Simulation summary

| compound | space group | system | method | remark | result |
|---|---|---|---|---|---|
| Se$_{3}$S$_{2}$ | Cc | - | HSE06+D3(BJ) | - | calculated min. direct gap 2.462 eV; hole effective mass m$_{h}$* harmonically averaged over directions 1.416 m_e |
| Ni$_{4}$BiSn$_{2}$Sb | I4/mmm | - | r2SCAN | - | volume 18.3 Å^3/atom |
| γ-Si$_{3}$N$_{4}$ | - | +1.6% uniaxial strain along [110] | PET-OMAD-S (machine-learned potential) | - | energy difference ΔE with respect to the unstrained lattice 3.921 meV/atom; uniaxial stress (+ tensile, − compressive) 9.288 GPa |
| Au$_{2}$GaAsSe$_{4}$ | I-4 | - | PBEsol+D3 | - | volume 25.7 Å^3/atom |
| NiAgCu$_{2}$ | P2/m | +2% biaxial strain in the (100) plane | SevenNet-0 (machine-learned potential) | - | energy difference ΔE with respect to the unstrained lattice 6.236 meV/atom; average in-plane stress (tensile positive) 3.580 GPa |
| Li$_{2}$BrI | P4/mmm | - | r²SCAN0 | - | volume 23.6 Å^3/atom |
| Pb$_{2}$ZrSnO$_{6}$ | Pm | +1.5% biaxial strain in the (001) plane | HSE06@PBE | - | calculated min. direct gap 3.626 eV |
| NaZn4As3 | R-3m | +1.6% uniaxial strain along [11-20], other dimensions held | HSE06 | - | mean distance to the closest neighbouring atom 2.560 Å; distance from zinc to the closest atom in its first coordination shell 2.455 Å; d$_{max}$ from Zn to its first coordination shell 2.651 Å |
| GeSiO4 | Cc | - | PBEsol | - | volume 18.5 Å^3/atom |
| Mn$_{2}$Co$_{5}$Si | Pbam | - | vdW-DF2 | doubtful: the cells may differ in a second way, such as a distortion that only some of them made, so their differences needn't come from the stated change | near-Fermi-level density of states (DOS, window half-width ≈ 0.4 eV) 1.081 states/eV per atom |
| MgPd$_{5}$Al$_{2}$ | I4/mmm | - | PBEsol | - | frequency of the lowest Γ-point optical mode (negative values denote imaginary frequencies) 107.8 1/cm |
| HfFe$_{4}$Al | F-43m | spins tetrahedral | vdW-DF2 | - | magnetic moment 0.00 μB/atom |